First-principles data

Calculations on CaFe2(PO4)2 (space group #15) with hybrid DFT (HSE06) yield a computed Eg^dir of 3.83 eV.